{"formula": "TiP", "sg": "Fm-3m", "xc": "LDA", "electronic density of states near the Fermi level (within about 0.2 eV) [states/eV per atom]": 0.668, "mean magnitude of the group velocity on the Fermi surface [10⁵ m/s]": 5.023}
{"formula": "tetragonal Sc3Co2Zn", "sg": "#123", "xc": "HSE06", "electronic density of states near the Fermi level (within about 0.2 eV) [states/eV per atom]": 0.386, "degree of spin polarisation around E_F [%]": 41.93, "max. atomic spin moment m_s [Bohr magnetons]": 1.580}
{"formula": "BiSb3S3Te3", "sg": "Imm2", "case": "at 2 GPa", "xc": "PBEsol", "electronic density of states near the Fermi level (within about 0.2 eV) [states/eV per atom]": 0.510}
{"formula": "trigonal Al3PAs2", "sg": "#164", "xc": "WC", "remark": "doubtful", "electronic density of states near the Fermi level (within about 0.2 eV) [states/eV per atom]": 0.369}